Computed values

crystal  symmetry  case  theory  remark  result
rhombohedral Sc2InSe  R-3m  -  DFT (LDA)  doubtful: it includes the strain energy of another functional's geometry  enthalpy of formation -1.10 eV/atom
Ru2ZnAl3  P4/mmm  Li substituting for Zn, 1 in 4  hybrid DFT (HSE06)  -  substitution energy -0.12 eV
monoclinic Hf3TiS6Se2  Cm  freestanding sheet, 1-layer-thick film  DFT (LDA)  -  calculated lowest direct band-gap energy E_dir 0.356 eV
BaRu2O6  Pbam  -  DFT (r2SCAN)  -  enthalpy of formation -1.55 eV/atom